gas-phase reaction Ca(NMe2)2 → CaH(NMe2) + MeN=CH2 by PBE0-D3(BJ) (remark: not checked against measurements) -> heat of reaction at 298 K (ΔH, negative if exothermic) 171.9 kJ mol⁻¹, ΔS_rxn at 298 K and 1 bar 171 J/(mol K)
bare Co(0001), ordered monolayer of the amine C12H27N (R-NH2 → RNH2*, R = dodecyl), 5.44 molecules per nm², 2 per cell by r²SCAN+rVV10 on rev-vdW-DF2 geometries (remark: not checked against measurements) -> per-molecule reaction energy ΔEr (from the uncoated surface and gaseous reactant, ΔEr < 0 favorable) -1.68 eV, Φ_bare 5.12 eV
dissociation of SiHN(C(CH3)(NCH3))(CH3)* into Me-amd* and SiH* on the Si-terminated (011) surface of MnP-type RhSi (axes b < a < c), Me-amd: N,N'-dimethylacetamidinate by optB88-vdW//rev-vdW-DF2 (remark: not checked against measurements) -> reaction energy for separately adsorbed reactants and products 0.36 eV
gas-phase cleavage of the parent ion GeHFCl2⁺ into the fragment ion GeHCl2⁺ and atomic F by ωB97M-V//ωB97X-D3(BJ) (remark: not checked against measurements) -> fragmentation energy at 0 K 2.00 eV
Ru_5 cluster supported on a WSe2 monolayer, lowest form found, unreacted with the surface by r²SCAN+rVV10 (remark: this method missed its lab check; rests on an intact structure that is metastable against reacting with the surface) -> binding energy relative to separate adsorbed clusters of 3 and 2 atoms (positive if bound) 4.02 eV
reaction cyclo[C(CH2CH3)CH(O)CHCHCHCH]* → PhEt* + O* on Ru(10-11), PhEt: ethylbenzene by harmonic transition-state theory on rev-vdW-DF2 (remark: this method missed its lab check on barriers) -> log10 k_fwd (s⁻¹) at 200 °C 8.2, log10 k_fwd (s⁻¹) at 300 °C 9.1, log10 k_fwd (s⁻¹) at 400 °C 9.7, log10 of the reverse rate coefficient in s⁻¹ per surface site at 300 °C, for unit coverages of the reacting species -2.6
chlorine at an asymmetric Σ75 (3 -4 0)/(2 -11 10) grain boundary with a misorientation of 52.2° in CsCl-type NiAl, lowest arrangement found, 3.25 solute atoms per nm² by RPBE (remark: not checked against measurements; the solute changed the boundary's structure; a lower structure may exist) -> mean segregation energy per solute atom (segregated state minus most stable site in bulk NiAl) -5.23 eV
gas-phase reaction SCl2 → SCl + Cl by a collision-limit estimate on CCSD(T)//PBE0-D3(BJ) (remark: not checked against measurements) -> log10 k∞ (s⁻¹), upper bound, 200 °C -10.8, log10 k∞ (s⁻¹), upper bound, 300 °C -6.1, log10 k∞ (s⁻¹), upper bound, 400 °C -2.8
zincblende aluminum arsenide (space group F-43m, No. 216), Pd at an interstitial site (Pd_i), with the pure elements as reservoirs by HSE06 (remark: a lower state may be missing; a hybrid suits this metal reservoir poorly; not checked against measurements) -> formation energy for EF in the middle of the band gap 0.46 eV, stable charge state q at midgap EF 0.00 e, formation energy at the VBM for charge state +1 0.22 eV, formation energy at the VBM for charge state 0 0.46 eV
aqueous [Sr(NO3)(H2O)8]⁺, capped square antiprismatic, singlet, ligand bound by 1 O; ligand, in any protonation state: nitrate by B3LYP-D4/C-PCM with 12 explicit outer waters -> average distance from strontium to the oxygen donor atoms of the ligand 2.711 Å, average strontium–water bond length 2.716 Å, hydrogen-bond number NHB (donor: solute, acceptor: outer waters) 13, H-bond count with outer waters (solute as acceptor) 7
amorphous Si2N2O with 1.7 NH2, 3.4 OH and 3.4 NH per nm², reaction NH2* + H2O2 → OOH* + NH3 (surface group's replacement), 1.18 nm² cell by ωB97M-V//r²SCAN+rVV10 (remark: not checked against measurements; one patch of a glass that a learned potential made) -> adsorption energy of the reactant before it reacts (negative values mean binding) -0.72 eV, best-site reaction energy including product desorption, from separated reactants to separated products (best of the sites found) -0.55 eV
the reaction CH2C* → CH2* + C* on Al-terminated γ-TiAl(110) by rev-vdW-DF2 -> stretched C–C distance of the dissociating bond in the transition state 2.21 Å, imaginary frequency of the transition state (magnitude, rigid slab) 373 1/cm, total net Bader charge of the adsorbed species in the TS geometry -2.94 e, ΔE_ZPE‡ for the forward reaction -0.07 eV
amorphous In-Ga-Zn oxide (In:Ga:Zn = 1:1:4), Zn atom (bonded to 4 O; 2.46 Å from the defect) at interstitial H (charge -1; as H on metal; nearest metals Ga at 1.5 Å, Ga at 2.3 Å, Zn at 2.5 Å, Zn at 3.0 Å and Ga at 3.1 Å) by HSE06 on r²SCAN geometries (remark: such values missed their lab check; a learned potential made the glass; usually not the lowest form at this charge) -> QCC C_Q for Zn-67 -23.7 MHz
BiReO4 (space group Cmcm, No. 63), r2SCAN structure, axes a < c < b by HSE06 + Boltzmann transport with a constant relaxation time (remark: the same calculation in r2SCAN missed its lab check on Hall coefficients for a constant mean free path; the mean Hall coefficient's sign depends on the scattering that is assumed; so anisotropic that a polycrystal's value can lie far from the mean; numerically unsure, as it hardly conducts in one direction) -> ordinary RH at 295 K (H ∥ a, low-field limit, negative if electron-like) 1.59 ×10⁻¹⁰ m³/C, 295 K ordinary Hall coeff. (low field, B along b, − for electrons, + for holes) 0.297 ×10⁻¹⁰ m³/C, weak-field ordinary Hall constant at 295 K for a c-axis field (positive if hole-like) -0.532 ×10⁻¹⁰ m³/C, orientationally averaged weak-field ordinary Hall coefficient at 295 K 0.451 ×10⁻¹⁰ m³/C
Hf0.5Zr0.5O2 (orthorhombic, (100) orientation) on SiO2 (amorphous), O atom (bonded to 2 Zr at 2.04 to 2.25 Å and 2 Hf at 2.24 to 2.28 Å; 2.3 Å from the defect's centre; 2.4 Å into the orthorhombic Hf0.5Zr0.5O2 from the interface) at an O vacancy (charge 0; 3.0 Å into the orthorhombic Hf0.5Zr0.5O2 from the interface) in a stack by r²SCAN ΔSCF on HSE06 geometries (remark: atoms' shifts narrowly missed their lab check; one small model of the interface; the alloy is an ordered stand-in) -> O 1s CLS vs. the same atom with the defect absent 0.00 eV
Pt substitutional at the Te site of freestanding single-layer 2H-MoTe2 by r²SCAN+rVV10 with spin–orbit coupling (remark: such values missed their lab check) -> (0/+) level relative to the valence band maximum -0.23 eV, (0/+) level's depth below the conduction band minimum 1.27 eV, vacuum-aligned ε(+1/0) -5.18 eV, (-/0) level relative to the valence band maximum 0.96 eV, (-/0) level's depth below the conduction band minimum 0.08 eV, vacuum-aligned ε(0/-1) -3.99 eV
gas-phase oxidative addition Ru(C2H5)Cp(CO) + NH3 → RuH(C2H5)(NH2)Cp(CO) by transition-state theory with Eckart tunneling on ωB97M-V//ωB97X-D3(BJ) (remark: this method missed its lab check on rates; may be far slower at low pressure) -> log10(k∞/k_coll) at 100 °C -19.2, log10(k∞/k_coll) at 200 °C -16.1, log10(k∞/k_coll) at 300 °C -14.0, log10(k∞/k_coll) at 400 °C -12.5
polar orthorhombic (Pca21) Hf0.5Zr0.5O2 with Y on 12.5% of the cation sites and Ta on 12.5% of the cation sites, stress-free, one quasi-random Hf12Zr12Y4Ta4O64 cell, uniform polarization reversal through the tetragonal structure by LDA (remark: not checked against measurements) -> ΔEsw (switching barrier) 41.4 meV per formula unit, relative energy of the reversed state (initial state = 0, dopants not redistributed) -3.0 meV per formula unit, spontaneous polarisation along c, taken as half the switched charge 55.6 μC/cm2
alpha-quartz silica (space group P3221, No. 154), Nb on the Si site (Nb_Si), net spin 0 μB at charge +1 and 1 μB at charge 0 by HISS (remark: the carrier changes its orbital on the way; such barriers missed their lab check, and real ones can be far lower) -> Marcus activation energy for electron capture by the defect in charge state +1 0.83 eV, nonradiative hole capture barrier in the Marcus approximation, charge state 0 before capture 2.35 eV
PtPb (space group P63/mmc), r2SCAN structure by r²SCAN + Boltzmann transport with a constant relaxation time (remark: this method missed its lab check on Hall coefficients for a constant mean free path; the mean Hall coefficient's sign depends on the scattering that is assumed) -> ordinary RH at 295 K (H ∥ a, low-field limit, negative if electron-like) 0.111 ×10⁻¹⁰ m³/C, weak-field ordinary Hall constant at 295 K for a c-axis field (positive if hole-like) 0.058 ×10⁻¹⁰ m³/C, orientationally averaged weak-field ordinary Hall coefficient at 295 K 0.093 ×10⁻¹⁰ m³/C
H2O2/θ-TaN(0001), bare Ta termination, coverage 1.12 per nm², reacted: split into 2 × OH (on Ta), 1 O-O bond opened by rev-vdW-DF2 (remark: the surface is metastable, as it has a lower form) -> shortest adsorbate–surface O–Ta distance 2.19 Å
the aqueous equilibrium [Cu(H2O)4]⁺ + C3H6NO3⁻ ⇌ [Cu(C3H6NO3)(H2O)2] + 2 H2O, ligand, in any protonation state: L-serinate by ωB97M-V/SMD//B3LYP-D4 with 12 explicit outer waters (remark: this method missed its lab check; the method's mean absolute error on like measurements is 1.8 log units) -> log10 K_assoc at T = 25 °C 5.9, standard reaction Gibbs energy at 25 °C -33.9 kJ mol⁻¹
gaseous SeI, name: selenium monoiodide by CCSD(T)//ωB97X-D3(BJ) (remark: not checked against measurements) -> first vertical ionization energy 8.76 eV, adiabatic IE 8.77 eV, EA_ad 2.47 eV
monoclinic zirconia, pair made of Y on the Zr site and H at an interstitial site (Y_Zr–H_i), charge 0, C1 symmetry, atom: the defect's H, with 1 O, 1 Zr and 1 Y as neighbours by r2SCAN -> on-site IFC along the stiffest principal axis (rest of the lattice fixed) 44.0 eV/Å², intermediate principal value of the onsite force-constant tensor Φii (all other atoms clamped) 2.64 eV/Å², minimum principal value of the onsite force-constant tensor Φii (all other atoms clamped) 1.89 eV/Å², harmonic zero-point energy difference (H minus D) 88 meV